Simulation summary

Calculations on orthorhombic HfTi2SiO8 [Cmmm] with HSE06 hybrid DFT yield a strong-absorption onset (α = 10 μm⁻¹) of 4.443 eV, a reflectance at 589 nm of 14.87 %, an index of refraction at 589 nm of 2.255, an imaginary refractive index (589 nm) of 0.000, an index of refraction at 193 nm of 1.915 and an imaginary refractive index (193 nm) of 0.861. With HSE06 hybrid DFT, we obtain for the neutral Pb self-interstitial (Pb_i) in tetragonal Zr3PbO8 [I-42m] (24-atom cell, from the pure elements) a formation energy of 6.42 eV. Calculations on Ag substituting for Ga (AgGa) in L12 Fe3Ga (1 in 8) with GGA-PBEsol yield a DOS within ~0.4 eV of EF of 0.747 states/eV per atom, a degree of spin polarisation around EF of -14.85 %, a net μ_spin per cell of 55.21 μ_B and a maximum atom-resolved spin moment of 2.380 μ_B. Calculations on monoclinic Ta3NbV(100) surface [C2/m] (13.2 Å film) with HSE06 hybrid DFT yield a DOS within ~0.2 eV of EF of 1.060 states/eV per atom. With DFT-LDA, we obtain for a (100) thin film of YNi2Zn4 (about 10 Å thick (on the ordered crystal's own axes)) an E_vac − EF of 4.31 eV. With GGA-PBEsol, we obtain for Mn11FePt4Pd2Ni2 [I4mm] (remark: doubtful) an enthalpy of formation of -0.06 eV atom⁻¹. With GGA-PBEsol, we obtain for orthorhombic ScAu2Si(001) surface [Cmcm] (10.4 Å film) a mean NN distance of 2.534 Å, a slab thickness between the outermost nuclei of 9.249 Å and a closest atom–atom distance of 2.360 Å. Calculations on neutral Cu on the Sn site (CuSn) in cubic Cu7Sn [Fm-3m] (32-atom cell) with r2SCAN+SOC yield a DOS within ~0.4 eV of EF of 0.281 states/eV per atom.